First-principles data

## anatase TiO2, Cu-for-Ti substitution (Cu_Ti), charge -2, spin 1/2, about C2v symmetry, nucleus: Cu with 6 O at 1.95 to 2.32 Å, part of the defect and with the most spin
HSE06 results
remark: not checked against measurements
nuclear quadrupole coupling constant e²qQ/h of ⁶³Cu: 124 MHz
nuclear quadrupole coupling asymmetry η: 0.42

## CH3CH2CH3/Co(0001) adsorption system
r2SCAN+rVV10//rev-vdW-DF2 results
remark: the same calculation in rev-vdW-DF2 missed its lab check
surface binding energy of the adsorbate, Eb (negative if bound): -0.42 eV
ΔE_form (ref. CH4(g) and H2(g)): 1.09 eV

## phosphosilicate glass with one P to eight Si (modelled as Si32P4O74), reaction Si-O + HBr → Si-Br + H-O of one molecule with one Si-O bond, at one 1.62 Å bond picked as typical, with the attacked Si bonded to 4 O, and the leaving O to 2 Si at an angle of 148° to the bond
PBE0-D3(BJ) on r2SCAN+rVV10 geometries results
remark: the glass is a bond-switching model
calculated Eg (Γ point, unreacted cell without the molecule): 7.79 eV
calculated band gap Eg of the simulation cell (Γ point, pre-reactive complex): 7.28 eV
calculated Eg (Γ point, TS): 6.57 eV
calculated supercell band gap at Γ in the product state: 7.29 eV

## [Al(N(CH3)2)3I] adsorbed on a γ-TiAl(110) slab terminated by Al atoms
rev-vdW-DF2 results
remark: this method missed its lab check
formation energy E_f with respect to solid aluminum and gaseous CH4, NH3, HI and H2: 0.96 eV

## gas-phase ion-pair formation e⁻ + InMe2(OtBu) → InMe(OtBu)⁺ + CH3⁻ + e⁻
ωB97M-V//ωB97X-D3(BJ) results
remark: not checked against measurements
thermodynamic energy threshold E_thr at 0 K: 8.91 eV

## a-InGaZnO4 cooled at a rate of 270 × 10¹² K/s, O atom (bonded to 2 In, 1 Ga and 1 Zn; 2.82 Å from the defect) at interstitial H (charge -1; as H on metal; nearest metals Zn at 1.6 Å, In at 2.1 Å, Ga at 2.3 Å, Ga at 2.9 Å and Ga at 3.0 Å)
LAK on r2SCAN geometries results
remark: such values missed their lab check; a learned potential made the glass; usually not the lowest form at this charge
¹⁷O C_Q: 2.32 MHz

## amorphous oxide of Ga and Zn in the atomic ratio 1:1, O atom (bonded to 1 Ga and 2 Zn at 1.81 to 1.95 Å), defect-free, quenched sample 1
LAK on r2SCAN geometries results
remark: such values missed their lab check; a learned potential made the glass; the sign means little, as η is near 1
¹⁷O C_Q: -4.39 MHz

## gaseous [NbF5]2, name: niobium pentafluoride dimer
binary-encounter-Bethe (BEB) theory on Hartree-Fock orbitals with an ωB97M-V threshold results
remark: not checked against measurements; its ionization threshold is unsure; Hartree-Fock's electronic state may differ from DFT's
electron-impact total ionization cross section (TICS) at 15 eV: 0.00168 Å²
electron-impact total ionization cross section (TICS) at 20 eV: 0.760 Å²
electron-impact total ionization cross section (TICS) at 30 eV: 5.14 Å²
electron-impact total ionization cross section (TICS) at 50 eV: 10.5 Å²
electron-impact total ionization cross section (TICS) at 70 eV: 13.2 Å²
electron-impact total ionization cross section (TICS) at 100 eV: 14.8 Å²